LDA+SOC gives Ga$_2$Tl$_2$Se$_3$Te (R3m) (remark: doubtful: the gap is so narrow that the bands may be crossed or inverted) a computed band gap of 0.04 eV.

r2SCAN+D3(BJ)-ATM gives LaTaO4 (C2/c) a computed band gap of 4.63 eV.

r2SCAN meta-GGA gives LiSb$_3$O$_4$Cl$_2$ (Amm2) a computed band gap of 2.38 eV.

B3LYP gives CsLuO2 (P63/mmc) (on the lattice of RbLuO2) a computed band gap of 4.51 eV.

TPSSh predicts that stannite SnCdCu$_2$Se$_4$ (-2.4% biaxial strain in the (100) plane) has a computed band gap of 0.31 eV. As measured, unstrained SnCdCu2Se4 (tetragonal, I-42m) has a band gap of 0.96 eV.

r2SCAN meta-GGA predicts that hexagonal Mn$_3$Ge (+1.2% biaxial strain in the (11-20) plane) has a computed band gap of 0.00 eV. In experiments on unstrained Mn3Ge (phase not stated), the band gap is 0 eV (a metal, no gap).

r2SCAN+rVV10 gives BiSF (P3m1) a computed band gap of 1.76 eV.

LDA (VWN) predicts that GaBaGe (P$\bar{6}$m2) has a computed band gap of 0.00 eV.

TASK predicts that AlIn$_4$P$_4$As (Imm2) has a computed band gap of 1.94 eV.

HSEsol+SOC predicts that MgCu2GeSe3Te (Cm) has a computed band gap of 1.06 eV.

PBE0 predicts that MgCd2HgTe4 (Pm) (at 4 GPa) has a computed band gap of 2.19 eV.

DFT-LDA predicts that BaPd2Al3 (P6/mmm) (on the lattice of BaCu2Al3) has a computed band gap of 0.00 eV.

GGA-PBEsol predicts that IrLiRb$_2$Br$_6$ (P$\bar{3}$m1) has a computed band gap of 1.57 eV.

DFT-LDA predicts that In$_4$P$_3$Sb (Amm2) has a computed band gap of 0.00 eV.

HISS+SOC gives VTa$_3$Hf$_2$C$_4$ (C2) a computed band gap of 0.00 eV.

HSE06 hybrid DFT predicts that B3PN2 (Cmcm) (remark: doubtful: the cells may differ in a second way, such as a distortion that only some of them made, so their differences needn't come from the stated change) has a computed band gap of 1.51 eV.

HSE06 hybrid DFT predicts that InRbSe (Cmcm) (+1% uniaxial strain along [010]) has a computed band gap of 0.39 eV.

HSE06 hybrid DFT predicts that Ga4Al3Sb7 (R3m) has a computed band gap of 1.09 eV.

MS2 predicts that GaIrTiMg (F$\bar{4}$3m) has a computed band gap of 1.16 eV.

DSH gives ZnMgO$_2$ (I4$_1$/amd) (-1.5% biaxial strain in the (001) plane) a computed band gap of 4.86 eV. Measurements on Mg0.5Zn0.5O (alloy) find a band gap of 4.5 eV (film).

SOGGA predicts that Zn$_3$Rh$_2$La (P6/mmm) has a computed band gap of 0.00 eV.

HSE06 hybrid DFT predicts that Pt$_3$Rh (Pm$\bar{3}$m) has a computed band gap of 0.00 eV.

HSE06+D3 predicts that BiNO$_2$F$_6$ (Cmmm) (at 6 GPa) has a computed band gap of 5.17 eV.

mBEEF predicts that CoMo$_2$Ti$_3$ (P4/mmm) has a computed band gap of 0.00 eV.

N12-SX gives GaIn$_4$P$_5$ (I$\bar{4}$) a computed band gap of 1.80 eV. In experiments on Ga0.2In0.8P (alloy, F-43m), the band gap is 1.54 eV (single crystal, 300 K, direct, absorption).

GGA-PBEsol gives ScInB$_2$As$_4$ (I$\bar{4}$2m) a computed band gap of 0.00 eV.

optPBE-vdW gives TiTeSe$_2$S$_2$ (P$\bar{1}$) (+2.4% biaxial strain in the (100) plane) a computed band gap of 0.28 eV.

GW (G0W0@r2SCAN) gives InSnRbCl$_6$ (P312) a computed band gap of 4.97 eV.

HSE06 hybrid DFT gives Ga$_5$InSb$_6$ (P3m1) (-3% biaxial strain in the (10-10) plane, other dimensions held) a computed band gap of 0.27 eV.

DFT-LDA predicts that TeSe2 (C2) (-3% uniaxial strain along [010]) (remark: doubtful: the cell may not be fully relaxed) has a computed band gap of 0.79 eV.

TASK gives BeGaAlTe4 (I-4) (-0.8% biaxial strain in the (001) plane) a computed band gap of 1.71 eV.

WC gives Al$_2$Cu$_2$IrPtTi$_2$ (P$\bar{4}$m2) a computed band gap of 0.00 eV.